First-principles data

Task: estimate the DFT (r2SCAN) result for a neutral Se interstitial in RbAg3Se2 [C2/m] (36-atom cell).
Answer: largest shift of a host atom 1.741 Å

Q: What does DFT (r2SCAN) give for a neutral ruthenium monovacancy in CaRu2Zn2B [P4/mmm, no. 123] (24-atom simulation cell)?
A: The largest shift of a host atom is 0.147 Å.

Task: estimate the DFT (r2SCAN) result for a neutral aluminum self-interstitial in Ga3Al3P4As2 [Pm, no. 6] (24-atom simulation cell).
Answer: largest shift of a host atom 2.421 Å

Task: estimate the r2SCAN+D3(BJ) result for a neutral Bi interstitial in YBiO2I2 [P4mm] (24-atom cell).
Answer: largest shift of a host atom 2.313 Å

Task: estimate the DFT-PBEsol result for a neutral carbon monovacancy (site 1 of 3) in Sn3Ge8C3 [Cm, no. 8] (42-atom simulation cell).
Answer: largest shift of a host atom 1.304 Å

Q: What does DFT (r2SCAN) give for a neutral ruthenium self-interstitial in RuNiAl12 [Amm2, no. 38] (28-atom simulation cell)?
A: The largest shift of a host atom is 0.688 Å.

Q: What does DFT (r2SCAN) give for a neutral silicon self-interstitial in ZrPtSi2 [P21/m, no. 11] (32-atom simulation cell)?
A: The largest shift of a host atom is 0.817 Å.

Task: estimate the DFT (r2SCAN) result for a neutral palladium monovacancy in Pd3Tl2Se2 [R-3m, no. 166] (28-atom simulation cell).
Answer: largest shift of a host atom 0.257 Å

Q: What does DFT (r2SCAN) give for the neutral krypton interstitial in CsPdO6I [P312, no. 149] (27-atom simulation cell)?
A: The largest shift of a host atom is 0.372 Å.

Task: estimate the DFT (r2SCAN) result for a neutral zinc self-interstitial in ScZnIn [P63mc, no. 186] (36-atom simulation cell).
Answer: largest shift of a host atom 0.455 Å

Q: What does hybrid DFT (HSE06) give for a neutral sulfur self-interstitial in Rb2Zn2OS2 [C2/m, no. 12] (28-atom simulation cell) (remark: doubtful: the result may have an error that comes from the set-up or the analysis)?
A: The largest shift of a host atom is 1.345 Å.

Task: estimate the DFT (r2SCAN) result for a neutral H interstitial in TaIr2Ga [P4/mmm] (32-atom cell).
Answer: largest shift of a host atom 0.057 Å

Task: estimate the DFT (r2SCAN) result for a neutral Al interstitial in Al7P5As2 [R3m] (56-atom cell).
Answer: largest shift of a host atom 0.111 Å

Task: estimate the DFT (r2SCAN) result for the neutral hydrogen interstitial in L21 NbCo2Al (32-atom simulation cell).
Answer: largest shift of a host atom 0.112 Å

Q: What does DFT (r2SCAN) give for a neutral O interstitial in Cu4BiP10 [R3m] (30-atom cell)?
A: The largest shift of a host atom is 0.855 Å.

Task: estimate the DFT (r2SCAN) result for the neutral hydrogen interstitial in Sr3PdGa3 [P-1, no. 2] (28-atom simulation cell).
Answer: largest shift of a host atom 0.267 Å

Q: What does DFT (r2SCAN) give for a neutral Li interstitial in CdZn2S2Te [P3m1] (24-atom cell)?
A: The largest shift of a host atom is 0.136 Å.

Task: estimate the DFT (r2SCAN) result for the neutral oxygen interstitial in LaZnF5 [C2/c, no. 15] (28-atom simulation cell).
Answer: largest shift of a host atom 1.337 Å

Task: estimate the DFT (r2SCAN) result for a neutral arsenic self-interstitial in ordered GaP0.5As0.5 [P1, no. 1] (32-atom simulation cell).
Answer: largest shift of a host atom 1.292 Å

Task: estimate the DFT (r2SCAN) result for the neutral copper interstitial in Ag5Hg4P8Cl5 [C2/m, no. 12] (44-atom simulation cell).
Answer: largest shift of a host atom 1.063 Å

Q: What does DFT-PBEsol give for a neutral sulfur antisite on the bromine site in NaSO2Br [P21/m, no. 11] (30-atom simulation cell)?
A: The largest shift of a host atom is 0.605 Å.

Q: What does DFT (r2SCAN) give for a neutral chlorine self-interstitial in TlCuBiCl6 [C2, no. 5] (27-atom simulation cell)?
A: The largest shift of a host atom is 0.820 Å.

Task: estimate the DFT (r2SCAN) result for a neutral phosphorus self-interstitial in Zr2Cu2P3 [P-1, no. 2] (28-atom simulation cell).
Answer: largest shift of a host atom 2.000 Å

Q: What does DFT (r2SCAN) give for a neutral B interstitial in Sc2ZrGa9 [P4/mmm] (48-atom cell)?
A: The largest shift of a host atom is 0.225 Å.